First-principles data

According to PBE+D3(BJ), a 2D sheet of hexagonal ordered GaSe0.5S0.5 (P6_3mc) (number of layers: 3) has a cleavage energy E_cl of 0.3 J/m2.
According to PBE, the (010) surface of In2AlGaP4 (Cm) (10.1 Å film) has a calculated E_gap of 1.2 eV. Experiment gives bulk Al0.25Ga0.25In0.5P (alloy, F-43m) a band gap of 2.25 eV (disordered alloy, at direct-indirect crossover composition).
According to PBE, monoclinic MnNaF4(001) (P2_1/c) (11.2 Å thick layer) has a ⟨d_NN⟩ of 1.931 Å, a slab thickness between the outermost nuclei of 10.05 Å and a minimum atomic pair distance r_min of 1.823 Å.
According to PBE, orthorhombic WTiO5(100) (Pmn2_1) (7.6 Å thick layer) has a surface formation energy of 0.4 J/m2.
According to r2SCAN, the (110) surface of chalcopyrite NaPN2 (I-42d) (8.8 Å film) has an ionization potential (IP) of 5.5 eV.
At the vdW-DF2 level, 2H-WTe2 (P6_3/mmc) (remark: doubtful) shows an electron effective mass of 0.47 m₀.
According to r2SCAN, tetragonal GeAs(100) (16.8 Å thick layer) has an E_vac − E_F of 5.0 eV.
According to PBEsol+D3(BJ), a thin (100)-oriented layer of PbSnBa2O6 (ca. 9 Å thick) has a calculated E_gap of 0.5 eV.